Simulation summary

- β-HfMo2O8 in C2/c: r²SCAN share of the positive part of the expansion at 300 K that modes with a negative Grüneisen parameter cancel, by r2SCAN 5 %, mean linear thermal expansion at 300 K in the full quasi-harmonic approximation by r2SCAN 6.8 10⁻⁶/K; vs measured: HfMo2O8 (trigonal (α), P-31c): linear thermal expansion coefficient = 56.6 10⁻⁶/K (powder, along c, 298 to 973 K, X-ray diffraction)
- CuGa4 in I4/mmm: vdW-DF-cx volume 16.8 Å³/atom
- AlMoO3 in P-6m2: r2SCAN+U shear modulus 88 GPa, Young's modulus 233 GPa
- (10-1) Tb2CoGeO6 surface in P2_1/c: r2SCAN+rVV10 surface energy 1.84 J/m2
- CsAgTe in P6_3/mmc: an optimally tuned hybrid (PBE-based, with a spin-orbit correction) computed excess of the least direct gap over the band gap, by the optimally tuned hybrid 0.00 eV
- BaCaLa2O2F6 in P4mm: r²SCAN net magnetic moment 0.00 μB/atom
- VO2F in Cmm2: HSE06, on the structure from r2SCAN+U electronic permittivity in HSE06 3.74
- Sc2Mg3Ga2B8 in P-6m2: r²SCAN net magnetic moment 0.00 μB/atom
- ordered MoTe1.25Se0.75 in Cm: r2SCAN+rVV10 density 7.22 g/cm³, energy above competing phases 18 meV/atom, cohesive energy 4.18 eV/atom
- LiAuAl2 in Fm-3m: r²SCAN shear modulus 30 GPa, Young's modulus 81 GPa
- CuInSn2S4 in P21: HSE06 computed least direct gap 1.68 eV
- Cu3Co2AlO6 in P6_3/mcm: Meep, on r2SCAN+U with the gap of HSE06 wire-grid extinction ratio at 248 nm 46.6 dB, wire-grid transmittance at 248 nm 41 %
- MgInGaTe2Se2 in R3m: HSE06 computed band gap 1.88 eV
- Ba3GaN3HF in P-1, gap: G0W0, wavelength: 193, period: 100, width: 30, height: 150: Meep, on r2SCAN with the gap of G0W0 from r2SCAN wire-grid extinction ratio at 193 nm 48.1 dB, wire-grid transmittance at 193 nm 28 %
- YOsBeB in Pna2_1, temperature: 300: r²SCAN lattice thermal conductivity along c at 300 K by the Boltzmann equation in r2SCAN 16.94 W/(m K)
- NiTeS in Pnma: r²SCAN (remark: the magnetic order is undecided) net magnetic moment 0.00 μB/atom